[r²SCAN-D4//rev-vdW-DF2] sublimation In2(dmae)2(Me)4(s) → In2(dmae)2(Me)4(g), molecular crystal, space group Pna21 (remark: the same calculation in rev-vdW-DF2 missed its lab check on differences between like compounds): electronic sublimation energy (no vibrational corrections) = 112.1 kJ/mol, Δ_subH at 298 K = 107.6 kJ/mol, static sublimation energy (D4 dispersion term only) = 72.1 kJ/mol
[r²SCAN+rVV10//rev-vdW-DF2] solid Co(C6H12N3OS)3 (C6H12N3OS has SMILES CN(C)C(=O)N=C([S-])N(C)C), molecular crystal, space group P21/c, Z = 4 in the primitive cell (remark: the same calculation in rev-vdW-DF2 missed its lab check on differences between like compounds): electronic sublimation energy (no vibrational corrections) = 220.0 kJ/mol, approximate solid-to-gas enthalpy change at 298 K (static energy change − 2RT) = 215.0 kJ/mol
[PBE0-D4//rev-vdW-DF2] the sublimation Ho(O2CtBu)3(s) → Ho(O2CtBu)3(g), chain structure, space group P63/m, an ordered model of a disordered crystal (remark: the same calculation in rev-vdW-DF2 missed its lab check on differences between like compounds; the volume may be wrong, to judge by measurements): electronic sublimation energy (no vibrational corrections) = 247.6 kJ/mol, Δ_subH at 298 K = 241.3 kJ/mol, static sublimation energy (D4 dispersion term only) = 142.5 kJ/mol
[rev-vdW-DF2] solid Y(hfac)3(C4H6N2)2 (C4H6N2 has SMILES Cn1ccnc1), ordered C2/c representation of a disordered molecular crystal, 2-formula-unit primitive cell, hypothetically packed as in the analogous Dy compound (remark: this method missed its lab check on differences between like compounds; this functional's sublimation energies depend on the pseudopotentials): electronic sublimation energy (no vibrational corrections) = 165.5 kJ/mol, Δ_subH at 298 K = 158.2 kJ/mol, energy required to separate the crystal into isolated molecules frozen at their crystal geometry = 180.9 kJ/mol, ΔE_intra (crystal conformation → relaxed gas-phase conformation) = -15.4 kJ/mol
[rev-vdW-DF2] solid Mn(tmeda)(C4H14NSi2)2 (C4H14NSi2 has SMILES C[SiH](C)[N-][SiH](C)C), molecular crystal, space group P21/c, 4 formula units per primitive cell (remark: this method missed its lab check on differences between like compounds; this functional's sublimation energies depend on the pseudopotentials): electronic sublimation energy (no vibrational corrections) = 146.9 kJ/mol, approximate solid-to-gas enthalpy change at 298 K (static energy change − 2RT) = 142.0 kJ/mol, energy required to separate the crystal into isolated molecules frozen at their crystal geometry = 151.0 kJ/mol, ΔE_intra (crystal conformation → relaxed gas-phase conformation) = -4.1 kJ/mol
[r²SCAN+rVV10//rev-vdW-DF2] solid Sn(C12H28NP2SeTe)2 (C12H28NP2SeTe has SMILES CC(C)P(=[Se])(N=P([Te-])(C(C)C)C(C)C)C(C)C), molecular crystal, space group P21/c, Z = 4 in the primitive cell (remark: the same calculation in rev-vdW-DF2 missed its lab check on differences between like compounds): electronic sublimation energy (no vibrational corrections) = 218.3 kJ/mol, approximate solid-to-gas enthalpy change at 298 K (static energy change − 2RT) = 213.3 kJ/mol
[rev-vdW-DF2] solid Y(C17H29)2(BH4) (C17H29 has SMILES CC(C)(C)c1cc(C(C)(C)C)[c-](C(C)(C)C)c1), molecular solid, space group: C2/c, formula units per primitive cell: 2, packing: hypothetical, from the Tm analog (remark: this method missed its lab check on differences between like compounds; this functional's sublimation energies depend on the pseudopotentials): electronic sublimation energy (no vibrational corrections) = 166.1 kJ/mol, approximate solid-to-gas enthalpy change at 298 K (static energy change − 2RT) = 161.2 kJ/mol, energy required to separate the crystal into isolated molecules frozen at their crystal geometry = 173.6 kJ/mol, ΔE_intra (crystal conformation → relaxed gas-phase conformation) = -7.5 kJ/mol
[r²SCAN-D4//rev-vdW-DF2] the sublimation Ti2(thd)2(OiPr)6(s) → Ti2(thd)2(OiPr)6(g), molecular crystal, space group P-1, 1 formula unit per primitive cell, hypothetical packing copied from the Hf analogue, an ordered model of a disordered crystal (remark: the same calculation in rev-vdW-DF2 missed its lab check on differences between like compounds): electronic sublimation energy (no vibrational corrections) = 174.0 kJ/mol, Δ_subH at 298 K = 172.1 kJ/mol, static sublimation energy (D4 dispersion term only) = 129.2 kJ/mol
[rev-vdW-DF2] solid Ca(dme)(C5H5)2, molecular crystal, space group Fdd2, 2 formula units per primitive cell (remark: this method missed its lab check on differences between like compounds; this functional's sublimation energies depend on the pseudopotentials): electronic sublimation energy (no vibrational corrections) = 137.5 kJ/mol, Δ_subH at 298 K = 131.3 kJ/mol, energy required to separate the crystal into isolated molecules frozen at their crystal geometry = 146.4 kJ/mol, ΔE_intra (crystal conformation → relaxed gas-phase conformation) = -8.9 kJ/mol
[r²SCAN-D4//rev-vdW-DF2] solid Sn(S2CNEt2)4, molecular crystal, space group C2/c, Z = 2 in the primitive cell (remark: the same calculation in rev-vdW-DF2 missed its lab check on differences between like compounds): electronic sublimation energy (no vibrational corrections) = 227.8 kJ/mol, Δ_subH at 298 K = 223.7 kJ/mol, static sublimation energy (D4 dispersion term only) = 136.0 kJ/mol
[rev-vdW-DF2] Ru(hfac)3(s), molecular solid, space group: P21/c, formula units per primitive cell: 4, packing: hypothetical, from the Cr analog (remark: this method missed its lab check on differences between like compounds; this functional's sublimation energies depend on the pseudopotentials): electronic sublimation energy (no vibrational corrections) = 123.6 kJ/mol, approximate solid-to-gas enthalpy change at 298 K (static energy change − 2RT) = 118.6 kJ/mol, energy required to separate the crystal into isolated molecules frozen at their crystal geometry = 129.9 kJ/mol, ΔE_intra (crystal conformation → relaxed gas-phase conformation) = -6.4 kJ/mol
[r²SCAN-D4//rev-vdW-DF2] solid Hf(C5H15N2Si)3Cl (C5H15N2Si has SMILES CN(C)[N-][Si](C)(C)C), molecular solid, space group: P21/c, formula units per primitive cell: 4, packing: hypothetical, from the Zr analog (remark: the same calculation in rev-vdW-DF2 missed its lab check on differences between like compounds): electronic sublimation energy (no vibrational corrections) = 120.8 kJ/mol, approximate solid-to-gas enthalpy change at 298 K (static energy change − 2RT) = 115.8 kJ/mol, static sublimation energy (D4 dispersion term only) = 80.3 kJ/mol
[r²SCAN-D4//rev-vdW-DF2] solid AlCe(OtBu)7, molecular crystal, space group R3, 1 formula unit per primitive cell (remark: the same calculation in rev-vdW-DF2 missed its lab check on differences between like compounds): electronic sublimation energy (no vibrational corrections) = 128.9 kJ/mol, Δ_subH at 298 K = 126.6 kJ/mol, static sublimation energy (D4 dispersion term only) = 99.4 kJ/mol
[rev-vdW-DF2] solid Cd(C8H18O4)(hfac)2 (C8H18O4 has SMILES COCCOCCOCCOC), molecular crystal, Pna2₁ symmetry, Z = 4 per primitive cell (remark: this method missed its lab check on differences between like compounds; this functional's sublimation energies depend on the pseudopotentials): electronic sublimation energy (no vibrational corrections) = 135.0 kJ/mol, Δ_subH at 298 K = 129.3 kJ/mol, energy required to separate the crystal into isolated molecules frozen at their crystal geometry = 146.6 kJ/mol, ΔE_intra (crystal conformation → relaxed gas-phase conformation) = -11.6 kJ/mol
[r²SCAN-D4//rev-vdW-DF2] solid C3H9BF3P (SMILES C[P+](C)(C)[B-](F)(F)F), molecular crystal, space group P21/m, Z = 2 in the primitive cell (remark: the same calculation in rev-vdW-DF2 missed its lab check on differences between like compounds): electronic sublimation energy (no vibrational corrections) = 98.8 kJ/mol, Δ_subH at 298 K = 92.2 kJ/mol, static sublimation energy (D4 dispersion term only) = 33.0 kJ/mol
[r²SCAN-D4//rev-vdW-DF2] solid Cr(C10H12O2)(CO)3 (C10H12O2 has SMILES CC1(c2ccccc2)OCCO1), molecular crystal, space group P-1, Z = 2 in the primitive cell (remark: the same calculation in rev-vdW-DF2 missed its lab check on differences between like compounds): electronic sublimation energy (no vibrational corrections) = 114.9 kJ/mol, Δ_subH at 298 K = 108.6 kJ/mol, static sublimation energy (D4 dispersion term only) = 63.7 kJ/mol